Calculated properties

compound	functional	remark	reaction energy of formation from gaseous CH4 and gaseous H2 [eV]
cyclic surface species cyclo[C(CH2)CCHCHCH] on the mixed aluminum/scandium-terminated Al3Sc(111) face	RPBE//rev-vdW-DF2	the same calculation in rev-vdW-DF2 missed its lab check	7.78